Simulation summary

[optB88-vdW//r²SCAN+rVV10] amorphous SiO2 with 4.1 OH per nm², reaction Ru(PhEt)(Et-chd) → Ru(PhEt)* + Et-chd (Ru(PhEt)(Et-chd) = (1-ethyl-1,4-cyclohexadiene)(ethylbenzene)ruthenium) at a full inhibitor layer of butylphosphonic acid (bound by BuPO3H2 + OH* → PC4H10O3* + H2O; 3.4 per nm²), less one molecule per cell,, 1.45 nm² cell (remark: not checked against measurements; from a constrained structure, not a true saddle; one patch of a glass that a learned potential made; the constraint may raise the top; the slab has a lower form; the true top may be higher): ETS relative to the separated reactants = 1.81 eV, surface reaction barrier starting from the adsorbed state = 3.25 eV, inhibitor-induced shift in transition-state energy (inhibited minus uninhibited surface, each at its best site) = 1.83 eV